First-principles data

According to HSE06, F_O in amorphous Ga-Zn oxide (Ga:Zn = 1:2) (O site with Ga–O = 1.85 Å and Zn–O = 1.97, 2.02, 2.12 Å before defect formation, E_F = E_CBM, chemical potentials from ½F₂ and ½O₂) (remark: a learned potential made the glass; not checked against measurements; one site in one model) has a ΔE_f (charge +1) of -0.64 eV and a ΔE_f (charge -1) of -0.26 eV.
At the HISS level, interstitial O in amorphous In-Ga oxide (In:Ga = 1:1) (at a site where it rests at charge 0 as a peroxide ion, with O bonded to Ga at 1.97 Å, In at 2.23 Å, In at 2.53 Å, and O bonded to Ga at 1.85 Å, In at 2.34 Å, Fermi level at the conduction band minimum, against ½O2) (remark: a learned potential made the glass; not checked against measurements, and a related check on crystals missed; one site in one model) shows a ΔE_f (charge 0) of 0.92 eV and a ΔE_f (charge -2) of -1.62 eV.